Task: estimate the HSE result for Sc2LiAlGa (Pmc2_1).
Answer: theoretical bandgap energy 0.00 eV

Q: What does HSE06@PBE give for a MgPbSSe(11-20) slab (P-6m2) (d_slab = 3.9 Å)?
A: The theoretical bandgap energy is 2.75 eV.